| compound | space group | system | method | remark | result |
|---|---|---|---|---|---|
| HfSnPtSe₃S₃ | P1 | - | r2SCAN+rVV10 | - | hole effective mass (harmonic mean over directions) 0.546 m0; Γ-point frequency of the computational cell's topmost phonon branch 319.8 cm^-1 |
| IrOI₂ | Immm | - | optB88-vdW | - | cell volume per atom 25.6 Å3/atom |
| SrAg₃Ga | I4mm | - | PET-OMat-S (machine-learned potential) | - | lowest q = 0 optical phonon frequency ν_opt (minus sign if imaginary) 19.72 cm^-1 |
| GeSn3Te3Se | Amm2 | - | PET-OMAD-S (machine-learned potential) | - | lowest q = 0 optical phonon frequency ν_opt (minus sign if imaginary) 34.79 cm^-1 |
| YTi₂Ir₂ | Fmmm | - | DFT-LDA | - | cell volume per atom 18.4 Å3/atom |
| CsNaAg₂Te₂ | P3̄m1 | - | r2SCAN meta-GGA | - | hole effective mass (harmonic mean over directions) 0.213 m0 |
| TiRu₃B | Pm3̄m | - | SevenNet-0 (machine-learned potential) | - | G_VRH 75.28 GPa; E_Hill 205.4 GPa; elastic tensor component C11 442.7 GPa; elastic tensor component C12 156.3 GPa; elastic tensor component C44 47.47 GPa; polycrystalline Poisson's ratio ν (Hill average) 0.364 |
| YCo₄Ga | F4̄3m | under uniaxial strain of -1% in the [001] direction | r2SCAN meta-GGA | - | density ρ 7.771 g/cc; mean nearest-neighbor separation 2.590 Å; shortest Co–neighbor distance in the first coordination shell 2.454 Å; distance from Co to its farthest first-shell neighbor 2.478 Å; strain averaged over the two transverse directions 0.658 % |
| BaTaNbO6 | Cm | - | DFT-LDA | - | cell volume per atom 15.2 Å3/atom |
| Ga4Te3Se3 | P1 | - | HSE06 hybrid DFT | - | mean separation ⟨d⟩ between tellurium and its 2 closest neighbors 2.654 Å |
| Mg2Sn2P3As | C2 | +0.75% biaxial strain in the (001) plane | HSE06 hybrid DFT | - | unit cell dimension a 13.10 Å; unit-cell parameter b 5.971 Å; unit cell dimension c 5.927 Å; density ρ 3.653 g/cc; mean nearest-neighbor separation 2.541 Å; shortest As–neighbor distance in the first coordination shell 2.600 Å |
| NbRu₂Ti | Fm3̄m | - | HSE06 hybrid DFT | - | cell volume per atom 14.9 Å3/atom |
| F | P6₃/m | 1 GPa | PBEsol+D3(BJ) | - | cell volume per atom 14.7 Å3/atom |
| B₄AlP₃As₂ | R3m | - | DFT (PBEsol) | - | bulk modulus B0 128 GPa |
| FeRh₃Al₂ | P4/mmm | +3% [100] uniaxial strain, lateral dimensions fixed | r2SCAN meta-GGA | - | calculated energy gap 0.00 eV |
| Pt₂CoAl | P4/mmm | - | optPBE-vdW | without LO-TO splitting | ω_max(Γ) 250 cm^-1 |
| Ta2V3 | Fmmm | - | r2SCAN+SOC | - | mean density of states in a window of roughly ±0.2 eV centred on EF 1.322 states/eV per atom |
| Zr₂S₂SeTe | P3m1 | - | OFR2 | - | mean density of states in a window of roughly ±0.2 eV centred on EF 0.238 states/eV per atom |
| ScMoSnN | P-6m2 | - | r2SCAN meta-GGA | - | formation energy from the elements -0.78 eV atom⁻¹ |
| AuGe₂SiP₄ | Fmm2 | - | HSE06 hybrid DFT | - | calculated energy gap 0.00 eV |
| Ti2AlC | R-3m | - | OFR2 | - | cell volume per atom 13.8 Å3/atom |
| HfZr₂BC | C2/c | - | r2SCAN+SOC | - | mean density of states in a window of roughly ±0.4 eV centred on EF 0.448 states/eV per atom; mixing enthalpy with respect to Immm HfZr₂C₂ and Immm HfZr₂B₂ -4.933 meV atom⁻¹ |
| In₃GaP₃Sb | Pmm2 | - | r2SCAN meta-GGA | doubtful: the gap is so narrow that the bands may be inverted | electron effective mass m* 0.05 m0 |
| Cd₂Hg₂SeS₂Te | Pm | under uniaxial strain of +1% in the [010] direction | SevenNet-l3i5 (machine-learned potential) | - | cell volume per atom 29.9 Å3/atom |